Simulation summary

Crystal & Symmetry & Case & Theory & Remark & Result & experimental value \\
\hline
rutile vanadium dioxide & - & - & PW91 & - & net spin moment 0.33 μB/atom & - \\
elemental silver (Ag) & - & - & optB88-vdW & - & average Fermi velocity 14.13 10⁵ m/s; Voigt–Reuss–Hill shear modulus 26.22 GPa; Hill-averaged Young's modulus 71.74 GPa; second-order elastic constant C$_{11}$ 109.0 GPa; second-order elastic constant C$_{12}$ 81.46 GPa; second-order elastic constant C$_{44}$ 40.29 GPa & shear modulus 30.3 GPa (293 K, isotropic aggregate), Young's modulus 76 GPa (fcc, annealed), C11 123 GPa, C12 93.4 GPa (A1, single crystal, 298 K, adiabatic), C44 46.12 GPa (single crystal, 293 K, adiabatic) \\
InGa$_3$N$_2$AsP & Cm & - & PBEsol & - & formation energy from the elements -0.28 eV/atom & - \\
K$_6$ZnS$_4$ & P6$_3$mc & - & LDA & doubtful & hole effective mass (harmonic mean over directions) 1.264 m_0 & - \\
Na$_4$Mn$_4$PAs$_3$ & Pmm2 & collinear AFM, moments changing sign from one (100) plane to the next & optB88-vdW & doubtful: it includes the strain energy of another functional's geometry & total energy relative to the ferromagnetically initialized calculation -243.2 meV per Mn atom & - \\
Ni4GeSi3 & R3 & -3% biaxial strain in the (10-10) plane & PBE & - & N(E) within ~0.2 eV of E$_F$ 0.373 states/eV per atom; E(ε) − E(0) 14.87 meV per atom; ⟨σ$_∥$⟩ (tension positive) -6.053 GPa & - \\
TiSnS4 & I-4 & - & PBEsol & - & second-order elastic constant C$_{13}$ 18.05 GPa; second-order elastic constant C$_{33}$ 41.32 GPa; second-order elastic constant C$_{44}$ 15.69 GPa & - \\
Mn$_2$P$_2$S$_3$Se$_3$ & R3 & +0.5% biaxial strain parallel to (0001) & rev-vdW-DF2 & - & net spin moment 0.00 μB/atom & - \\